DFT results

- Si(111), with one H on each top Si atom, etch step (*Si)GeF3 + HCl(g) → *SiH + GeClF3(g) (HCl breaking the last Ge-Si back bond), 1.15 nm² cell: HSE06-D3(BJ)//r2SCAN+rVV10 with a CCSD(T) cluster correction (remark: r2SCAN+rVV10 missed its lab check on barriers; a lower path may exist) activation barrier (from the adsorbed state) 2.43 eV, transition-state energy (relative to the separated reactants) 2.18 eV, reverse barrier (from the adsorbed products) 2.21 eV